DFT results

r2SCAN+rVV10 gives YNi2 (110) grown on AlAs (110) (remark: this method failed a lab check: work of separation) a work per unit area to separate the interface into two free surfaces of 2.46 J/m2.
r2SCAN+rVV10 predicts that the Tl (0001)–ReB2 (10−10) (rhenium diboride structure) interface has a reversible work per unit area to separate the interface into two free surfaces of 2.16 J/m2, a work of adhesion (capped at twice the metal surface energy) of 0.94 J/m2, an angle of contact of 0 ° and an interfacial spacing d of 2.40 Å.
r2SCAN+rVV10 predicts that AlF3 (01-12) grown on InSe (0001) (P-6m2) has a work per unit area to separate the interface into two free surfaces of 0.19 J/m2, a closest atomic contact across the interface of 3.00 Å and an interface dipole potential step ΔV of 0.08 eV.
r2SCAN+rVV10 predicts that CuInSe2 (110) grown on GaAs (110) has a reversible work per unit area to separate the interface into two free surfaces of 1.35 J/m2, a minimum atom–atom separation across the interface of 2.33 Å and an interfacial dipole shift of 0.10 eV.
r2SCAN+rVV10 gives CdZnTe2 (100) [zincblende (110)] grown on LaYO3 (001) a work per unit area to separate the interface into two free surfaces of 1.17 J/m2 and a closest atomic contact across the interface of 1.94 Å.
r2SCAN+rVV10 with HSE06 band edges gives ZnGa2O4 (100)/orthorhombic SrZrO3 (010) a valence band offset ΔE_v (positive if lower in SrZrO3) of -1.21 eV and a conduction band offset ΔE_c (positive if lower in SrZrO3) of -2.10 eV.
r2SCAN+rVV10 gives ScAl3 (110) grown on NaAlF4 (010) (remark: this method failed a lab check: work of separation) a work per unit area to separate the interface into two free surfaces of 0.41 J/m2.
r2SCAN+rVV10 with HSE06 band edges predicts that WTe2 on HfSe2 (remark: unreliable, as it has next to no gap; this method failed a lab check: barrier for holes) has a valence band offset ΔE_v (positive if lower in WTe2) of -1.060 eV.
r2SCAN with HSE06's opening gives amorphous SiO2/predominantly crystalline HfO2 with an oxide layer of 50% aluminum and 50% polonium (remark: a learned potential made the glass) a computed slab band gap of 3.833 eV.
r2SCAN+rVV10 predicts that Th (100) grown on TmMg (100) has a work per unit area to separate the interface into two free surfaces of 2.00 J/m2, a closest atomic contact across the interface of 3.24 Å and a contact potential difference (CPD) of 0.43 eV.
r²SCAN predicts that a crystalline AgW/a-ZrO2 stack, with 7 interfacial O atoms per nm² (remark: a learned potential made the glass) has a vacuum work function of the separated metal slab of 5.274 eV and an unrelaxed W_ad of 2.059 J/m2.
r2SCAN+rVV10 gives TeO2 (101) grown on Au (100) (remark: an idealized interface; this method failed its lab check) an inverse areal capacitance of the interface with ions free to relax of -1.2 m²/F and an added EOT (electronic + ionic response) of -0.4 Å.